compound; space group; theory; result
K4AuO4; No. 87; r2SCAN meta-GGA; cell volume per atom 18.4 A^3/atom
C8H10FeN4O6S2; P-1; r2SCAN+rVV10; "me* (DOS) 4.0 m0; effective density of states in the conduction band at 300 K 2e+20 per cm³; spacing of the two lowest conduction bands in the spin channel of the CBM 0.23 eV; opposite-spin CB edge relative to the overall CB minimum 0.46 eV; hole DOS effective mass 17 m0; 300 K effective density of valence-band states NV 1.7e+21 per cm³"